Calculated properties

Within rev-vdW-DF2, a single Ge-for-Si substitution 5.4 Å under the terminating Sc plane of ScSi(010) (axes labelled so that c < a < b) (remark: this method missed its lab check on pure metals; run without spin, though it may be magnetic) is found to have a substitution energy of Ge for Si relative to bulk Ge and bulk Si of 0.02 eV. Within rev-vdW-DF2, substitutional Ir at a lattice site 2.0 Å below the ferromagnetic Ni(111) surface (remark: this method missed its lab check on pure metals) is found to have a substitution energy of Ir for Ni relative to solid Ir and ferromagnetic bulk Ni of 0.19 eV and an E_segr from a like site at 4.0 Å depth to this site (negative if exothermic) of 0.04 eV. Ag substituting for one Si atom in the top layer of Si/Ti-terminated TiSi(210) (setting with a > c > b) was studied in rev-vdW-DF2 (remark: this method missed its lab check on pure metals), where its substitution energy of Ag for Si relative to bulk Ag and bulk Si equals 2.07 eV and its E_segr from a like site at 5.0 Å depth to this site (negative if exothermic) equals -0.36 eV. Within RPBE on rescaled rev-vdW-DF2 geometries, a single Sb-for-Si substitution in the top atomic plane of the Mo/Si-terminated tetragonal MoSi2(110) slab (Sb shifts off the site during geometry optimization) (remark: the same calculation in rev-vdW-DF2 missed its lab check on pure metals) is found to have a formation energy of substitutional Sb at the Si site relative to SbH3(g) − 3/2 H2(g) and Si(s) of -1.14 eV and an E_segr from a like site at 4.5 Å depth to this site (negative if exothermic) of -2.31 eV. Y on Ru's site in amorphous Ru80P20 (mean over sites) was studied in r2SCAN meta-GGA (remark: not checked against measurements; a learned potential made the glass), where its site-substitution energy against elemental bulk Y and Ru equals -0.65 eV. Within r2SCAN+rVV10 on rescaled rev-vdW-DF2 geometries, Ag in place of one Ru atom 4.2 Å below the Al/Ru-terminated RuAl(110) surface (remark: the same calculation in rev-vdW-DF2 missed its lab check on pure metals; the slab may have a lower magnetic state) is found to have a substitution energy of Ag for Ru relative to bulk Ag and bulk Ru of 0.67 eV. Si at an Zr site in a-ZrB2 (averaged over sites) was studied in PBEsol on r2SCAN geometries (remark: not checked against measurements; a learned potential made the glass), where its site-substitution energy against elemental bulk Si and Zr equals 2.85 eV. Cu substituting for one Ti atom at a depth of 5.1 Å in Si/Ti-terminated Ti5Si3(0001) was studied in RPBE on rescaled rev-vdW-DF2 geometries (remark: the same calculation in rev-vdW-DF2 missed its lab check on pure metals), where its substitution energy of Cu for Ti relative to bulk Cu and bulk Ti equals 1.82 eV. H in place of one W atom 4.6 Å below the W(100) surface (H sits at the side of the vacancy, whose formation is included) was studied in r2SCAN+rVV10 on rescaled rev-vdW-DF2 geometries (remark: the same calculation in rev-vdW-DF2 missed its lab check on pure metals), where its replacement energy of W by H, with ½ H2(g) as the H source and solid W as the W reservoir equals 3.63 eV. La at an Ta site in a-Ta4N (averaged over sites) was studied in r2SCAN meta-GGA (remark: not checked against measurements; a learned potential made the glass), where its site-substitution energy against elemental bulk La and Ta equals 2.42 eV. Ag at an Ir site in a-Ir45Ta55 (averaged over sites) was studied in RPBE on r2SCAN geometries (remark: not checked against measurements; a learned potential made the glass; only 2 sites gave a value), where its site-substitution energy against elemental bulk Ag and Ir equals 1.91 eV. Rh in place of one Si atom 0.6 Å below the Co/Si-terminated CoSi(100) surface was studied in r2SCAN+rVV10 on rescaled rev-vdW-DF2 geometries (remark: the same calculation in rev-vdW-DF2 missed its lab check on pure metals; the slab may have a lower magnetic state; the clean slab may be magnetic), where its substitution energy of Rh for Si relative to bulk Rh and bulk Si equals 1.86 eV. Within RPBE on rescaled rev-vdW-DF2 geometries, In in place of one N atom 4.3 Å below the TiN(100) surface (remark: the same calculation in rev-vdW-DF2 missed its lab check on pure metals; run without spin, though it may be magnetic) is found to have a substitutional energy of In in place of N, referenced to gaseous InH3 minus 3/2 H2, with N returned to gaseous NH3 minus 3/2 H2 of 8.28 eV. Within rev-vdW-DF2, Ir in place of one Mo atom 3.0 Å below the Mo(100) surface (remark: this method missed its lab check on pure metals) is found to have a substitution energy of Ir for Mo relative to bulk Ir and bulk Mo of 0.36 eV and an E_segr from a like site at 4.6 Å depth to this site (negative if exothermic) of 0.30 eV. Within PBEsol on r2SCAN geometries, P at an Ta site in a-Ta75Si25 (averaged over sites) (remark: not checked against measurements; a learned potential made the glass) is found to have a site-substitution energy against elemental bulk P and Ta of -0.42 eV. Within r2SCAN meta-GGA, Mg at an Ni site in a-Ni50Zr50 (averaged over sites) (remark: not checked against measurements; a learned potential made the glass; only 2 sites gave a value) is found to have a site-substitution energy against elemental bulk Mg and Ni of 1.98 eV.